Calculated properties

DFT (PBEsol) gives the (110) surface plane of RhPt in I4₁/amd (film 5.4 angstroms in thickness) a surface energy γ of 2.7 J m⁻².
DFT (PBEsol) predicts that ordered In₀.₂Ga₀.₈As in Cm has an E_form of -0.3 eV atom⁻¹.
DFT (PBEsol) predicts that the (100) surface plane of YRhAu₂ in I-4m2 (film 6.2 angstroms in thickness) has a density of states N(E) averaged over approximately EF ± 0.2 eV of 0.606 states/eV per atom.
MS0 predicts that Cs₂Li₂TiO₄ in P-1 has a calculated width of the largest electronic gap close to EF of 4.748 eV and a calculated energy of the lowest unoccupied state relative to the highest occupied state of 4.748 eV.
hybrid DFT (HSE06) predicts that Ta₅WAs₆ in Amm2 has a calculated energy band gap of 0.0 eV.
hybrid DFT (HSE06) gives SrLaFeSnO₆ in Pc (remark: not the ground state) a calculated width of the largest electronic gap close to EF of 3.254 eV, a calculated energy of the lowest unoccupied state relative to the highest occupied state of 3.254 eV and a largest on-site spin moment of 4.178 μB.
DFT (PBEsol) gives Ti6AsPO in Cm a B0 of 167 GPa.
hybrid DFT (HSE06) gives the (10-10) surface plane of La₆GaSb₂ in P-62m (film 7.4 angstroms in thickness) a calculated energy band gap of 0.0 eV.
DFT (PBEsol) gives Co-site Cr (Cr_Co) in Heusler Co₂MnGa in Fm-3m (on 1 of 16 sublattice sites) (remark: doubtful) a density of states N(E) averaged over approximately EF ± 0.4 eV of 0.668 states/eV per atom, a spin polarization near the Fermi level of 57.27 %, a net spin magnetisation per cell of 29.58 μB and a largest on-site spin moment of 2.646 μB.
vdW-DF-cx predicts that a neutral native Pd interstitial (Pdᵢ) in Sc₃Pd₂Zn₃ in P-62m (supercell of 24 atoms) has a density of states N(E) averaged over approximately EF ± 0.4 eV of 0.692 states/eV per atom.
DFT (r2SCAN) gives the (11-20) surface plane of V₂RhC in R3m (film 4.3 angstroms in thickness) a surface energy γ of 2.9 J m⁻².
optPBE-vdW predicts that a neutral vacant Ca site (Vac_Ca) in CaMg₄Ag₂ in P4₂/mnm (supercell of 28 atoms) has a density of states N(E) averaged over approximately EF ± 0.4 eV of 0.416 states/eV per atom.